Computed values

r2SCAN+rVV10//rev-vdW-DF2 gives CH$_{3}$N(CH)CH$_{3}$ on the Al/Ru-terminated (110) surface of RuAl (remark: the same calculation in rev-vdW-DF2 missed its lab check; the slab's lower magnetic state isn't used) a formation energy relative to CH$_{4}$(g), NH$_{3}$(g) and H$_{2}$(g) of 2.49 eV.
optB88-vdW//rev-vdW-DF2 predicts that Ir(cyclo[C(CH2)CHCHCHCH])(cod) adsorbed on Ir(100) (cod: 1,5-cyclooctadiene) (remark: the same calculation in rev-vdW-DF2 missed its lab check; an adsorbate's ring lies on the surface, and has nearly left its metal) has an E$_{form}$ (ref. Ir(s), CH$_{4}$(g), H$_{2}$(g)) of 10.38 eV.
HISS gives V_Ga near the interface of HfO$_{2}$ with the (110) face of GaAs (5.0 Å into the GaAs from interface 2, the lower (110) face of GaAs against HfO2, at a site bonded to 4 As, Fermi level at the VBM of GaAs, against α-Ga) (remark: one site in one model; the defect moves or rebonds away from this site; a hybrid's energy for a metal is a doubtful reference; not checked against measurements) a formation energy of the defect with charge q = +3 of 3.19 eV, a formation energy of the defect with charge q = +2 of 3.65 eV, a formation energy of the defect with charge q = +1 of 3.48 eV and a formation energy of the defect with charge q = 0 of 4.59 eV.
r²SCAN predicts that interstitial H near the interface of nitrided SiO2 on Si0.75Ge0.25(110) strained to Si (9.5 Å into the Si0.75Ge0.25 from interface 1, bonded to 2 Si at charge +1, bonded to 1 Si at charge -1, Fermi level at the VBM of Si0.75Ge0.25, against H2 molecules) (remark: one site in one model; not checked against measurements) has a formation energy of the defect with charge q = +1 of 1.22 eV, a formation energy of the defect with charge q = 0 of 1.65 eV and a formation energy of the defect with charge q = -1 of 1.82 eV.
optB88-vdW//rev-vdW-DF2 predicts that atomic P adsorbed on Mo/Si-terminated tetragonal MoSi2(110) (remark: the same calculation in rev-vdW-DF2 missed its lab check) has a formation energy (reference species: PH$_{3}$(g), H$_{2}$(g)) of -1.68 eV.
r2SCAN+rVV10//rev-vdW-DF2 predicts that SiH3 adsorbed on Ru(0001) precovered with 6.9 Cl per nm² (1.02 nm² cell) (remark: the same calculation in rev-vdW-DF2 missed its lab check on clean surfaces) has a formation energy (reference species: SiH$_{4}$(g), H$_{2}$(g)) of -1.30 eV and an adsorption energy penalty vs. the clean surface (positive = weaker binding) of 1.69 eV.
RPBE//rev-vdW-DF2 gives SiH$_{3}$* on Co/Si-terminated CoSi(100) bearing 0.6 pre-adsorbed 1,4-diisopropyl-1,4-diazabutadiene (iPr-dad) molecules per nm² (1.56 nm² cell, iPr-dad: 1,4-diisopropyl-1,4-diazabutadiene) (remark: the same calculation in rev-vdW-DF2 missed its lab check on clean surfaces) a formation energy (reference species: SiH$_{4}$(g), H$_{2}$(g)) of -0.72 eV.
rev-vdW-DF2 gives HfCpCl2 adsorbed on Si-terminated HfSi(210) (axes b < c < a) (remark: this method missed its lab check) a formation energy relative to Hf(s), CH$_{4}$(g), HCl(g) and H$_{2}$(g) of -0.50 eV.
RPBE//rev-vdW-DF2 predicts that Al(C$_{2}$H$_{5}$)Cl adsorbed on the Al/Cu-terminated (001) surface of η2-CuAl, indexed with b < c < a (remark: the same calculation in rev-vdW-DF2 missed its lab check) has a formation energy relative to Al(s), CH$_{4}$(g), HCl(g) and H$_{2}$(g) of -0.03 eV.
HSE06 (relaxed in HSE06) gives fluorine substituting for oxygen in amorphous indium gallium zinc oxide (In:Ga:Zn = 1:1:2) (at an O site originally bonded to Ga at 1.82 Å, Zn at 1.96 Å, Zn at 1.97 Å, Fermi level at the conduction band minimum, against ½F2 and ½O2) (remark: a learned potential made the glass; not checked against measurements; one site in one model; includes a lasting rearrangement of the glass) a formation energy at charge -1 of 1.10 eV.
HSE06 (relaxed in HSE06) predicts that oxygen interstitial (O_i) in a-In-Ga-Zn-O with In:Ga:Zn = 4:2:3 (at a site where it rests at charge 0 as a peroxide ion, with O bonded to Zn at 1.91 Å, In at 2.18 Å, and O bonded to In at 2.22 Å, In at 2.28 Å, In at 2.31 Å, Fermi level at the conduction band minimum, against ½O2) (remark: a learned potential made the glass; not checked against measurements, and a related check on crystals missed; one site in one model; a lower form of another sort isn't counted) has a formation energy at charge -1 of 0.24 eV.
HISS predicts that N_O near the a-SiO$_{2}$/a-InGaZnO$_{4}$ interface (0.8 Å into the amorphous InGaZnO4 from interface 1, at a site bonded to 1 Ga + 1 In + 1 Si, Fermi level at the VBM of amorphous InGaZnO4, against N2 molecules and O2 molecules) (remark: one site in one model; includes a wider rearrangement of the stack; not converged with the cell's size; an unsure charge correction; not checked against measurements) has a formation energy of the defect with charge q = +5 of -8.60 eV and a formation energy of the defect with charge q = +4 of -5.26 eV.